- baddeleyite (ZrO2), substitutional Cl on the O site, charge +3, on the O site with 3 Zr at 2.05 to 2.16 Å, atom: Zr with 6 O at 2.00 to 2.30 Å and 1 Cl at 2.50 Å, 2.4 Å from the defect: HSE06 ΔSCF on r2SCAN geometries (remark: such values missed their lab check, which had only other elements; metastable, as the same atoms form a lower defect) Zr 3d core-level shift relative to the perfect crystal 0.79 eV